compound	space group	functional	result
Na3Cu2FeO6	C2/m	r2SCAN+U	gain of a spin spiral over the lowest collinear order 0.2 meV per magnetic atom
Ba3Fe2O6	P2_1/c	r2SCAN+U	gain of a spin spiral over the lowest collinear order 0.0 meV per magnetic atom; twist of the spin spiral 0 ° per nm; angle from collinear of the spiral's nearest spins that turn 0.00 °
BaNi2(AsO4)2	R-3	r2SCAN+U	gain of a spin spiral over the lowest collinear order 0.0 meV per magnetic atom; angle from collinear of the spiral's nearest spins that turn 0.00 °; twist of the spin spiral 0 ° per nm
Li3Co2FeO6	C2/m	r2SCAN+U	gain of a spin spiral over the lowest collinear order 0.0 meV per magnetic atom; angle from collinear of the spiral's nearest spins that turn 0.00 °; twist of the spin spiral 0 ° per nm
K3FeAs2O6	P-3m1	r2SCAN+U	gain of a spin spiral over the lowest collinear order 0.1 meV per magnetic atom